DFT-HSE06 run on Sn3BiLa2O6Br3 (Cm) finished: energy of mixing from LaSnO2Br and BiSnO2Br in the Fmm2 structure = -6.352 meV/atom